- a-Si3N4 with 4.3 NH2/nm² and 4.3 NH/nm², MoO2Cl2 adsorbed on a full inhibitor layer of benzotriazole (bound by benzotriazole + NH2* → C6H4N3* + NH3; 3.4 per nm²), A = 1.16 nm² per cell: optB88-vdW//r2SCAN+rVV10 (remark: not checked against measurements; one patch of a glass that a learned potential made; the slab has a lower form) molecular adsorption energy, E(surface + molecule) − E(surface) − E(molecule) -0.87 eV
- amorphous SiO2 with 4.1 OH/nm², tricarbonyl(trimethylenemethane)ruthenium adsorbed, A = 1.45 nm² per cell: ωB97M-V//r2SCAN+rVV10 (remark: not checked against measurements; one patch of a glass that a learned potential made; the reference surface relaxed to a lower form; the slab has a lower form) molecular adsorption energy, E(surface + molecule) − E(surface) − E(molecule) -0.89 eV
- clean W(110), 1-hexene adsorbed, A = 1.13 nm² per cell: r2SCAN+rVV10 molecular adsorption energy, E(surface + molecule) − E(surface) − E(molecule) -2.50 eV
- clean Ru(0001), HfCl4 adsorbed on a full inhibitor layer of (dimethylamino)trimethylsilane (bound by SiMe3(NMe2) → SiC5H14N* + ½ H2; 1.9 per nm²), less one molecule per cell,, A = 1.57 nm² per cell: rev-vdW-DF2//r2SCAN+rVV10 (remark: not checked against measurements) molecular adsorption energy, E(surface + molecule) − E(surface) − E(molecule) -2.67 eV